Computed values

crystal, case, theory, remark, result
"F-covered Si(111) at 3.9 F atoms/nm², starting from the clean (2×2) reconstruction with adatoms and rest atoms", "reaction 1/2 F2(g) → F(surface), 1.53 nm^2 surface supercell", r2SCAN+rVV10, this method missed its lab check on metals, "coverage-averaged reaction energy, 0 → this coverage -4.85 eV; average reaction energy from 2.6 per nm² to this coverage -4.66 eV"
"O/4H-SiC(11-20) at 14.9 O per nm², starting from the bare surface", "reaction H2O(g) → O(surface) + H2(g), 1.07 nm^2 surface supercell", HSE06//r2SCAN+rVV10, "r2SCAN+rVV10 missed its lab check on metals; a lower structure may exist; a rebuilt layer, which a real surface needn't reach", "coverage-averaged reaction energy, 0 → this coverage -1.18 eV"